Within HSE06 with r2SCAN's spin-orbit shift, MoSTe on ZrSe2 (remark: unreliable, as it has next to no gap) is found to have a calculated bandgap of ZrSe2 of 1.075 eV and a calculated bandgap of MoSTe of 1.490 eV.
a bilayer with zirconium nitride iodide on top of MgAl2Se4 was studied in HSE06 with r2SCAN's spin-orbit shift, where its calculated bandgap of MgAl2Se4 equals 2.101 eV and its calculated bandgap of ZrNI equals 1.168 eV.
Within HSE06 with r2SCAN's spin-orbit shift, MoTeS on CdI2 is found to have a calculated bandgap of CdI2 of 3.116 eV and a calculated bandgap of MoTeS of 1.490 eV.
Within HSE06 with r2SCAN's spin-orbit shift, a bilayer with MoSTe on top of tin disulfide (remark: unreliable, as it has next to no gap) is found to have a calculated bandgap of SnS2 of 2.457 eV and a calculated bandgap of MoSTe of 1.490 eV.
Within HSE06 with r2SCAN's spin-orbit shift, a bilayer with MoxW1−xTe2 (x = 0.5) on top of hafnium disulfide (remark: unreliable, as it has next to no gap) is found to have a calculated bandgap of HfS2 of 2.007 eV and a calculated bandgap of Mo0.5W0.5Te2 of 1.286 eV.
HfSe3 on PtSe2 was studied in HSE06 with r2SCAN's spin-orbit shift, where its calculated bandgap of PtSe2 equals 1.741 eV and its calculated bandgap of HfSe3 equals 1.053 eV.
GaTe on Mo0.75W0.25S2 was studied in HSE06 with r2SCAN's spin-orbit shift, where its calculated bandgap of Mo0.75W0.25S2 equals 2.064 eV and its calculated bandgap of GaTe equals 2.105 eV.
a bilayer with tungsten sulfoselenide on top of MoSSe was studied in HSE06 with r2SCAN's spin-orbit shift, where its calculated bandgap of MoSSe equals 1.938 eV and its calculated bandgap of WSeS equals 1.904 eV.
Within HSE06 with r2SCAN's spin-orbit shift, a bilayer with PtSeS on top of PtTeS is found to have a calculated bandgap of PtTeS of 1.230 eV and a calculated bandgap of PtSeS of 2.111 eV.
Within HSE06 with r2SCAN's spin-orbit shift, a bilayer with gallium selenide on top of MoxW1−xSe2 (x = 0.25) is found to have a calculated bandgap of Mo0.25W0.75Se2 of 1.741 eV and a calculated bandgap of GaSe of 2.983 eV.
a bilayer with gallium selenide on top of HfSeS was studied in HSE06 with r2SCAN's spin-orbit shift, where its calculated bandgap of HfSeS equals 1.411 eV and its calculated bandgap of GaSe equals 2.983 eV.
a bilayer with gallium(II) sulfide on top of WSeTe was studied in HSE06 with r2SCAN's spin-orbit shift, where its calculated bandgap of WSeTe equals 1.493 eV and its calculated bandgap of GaS equals 3.297 eV.